{"compound": "LaYO3", "space_group": "P3m1", "system": "-1.5% biaxial strain parallel to (0001)", "method": "r²SCAN", "lowest optical phonon at the zone centre (negative if imaginary) [cm⁻¹]": 119.8, "mean lattice thermal conductivity at 300 K [W/(m K)]": 5.262, "lattice thermal conductivity across the c axis at 300 K [W/(m K)]": 5.276, "lattice thermal conductivity along the c axis at 300 K [W/(m K)]": 5.234, "mean lattice thermal conductivity at 300 K with a single isotope of each element [W/(m K)]": 5.263}